Simulation summary

Task: estimate the DFT (LDA) result for cubic AgRh₃ [Pm-3m] (remark: doubtful).
Answer: magnetic moment 0.00 Bohr magnetons per atom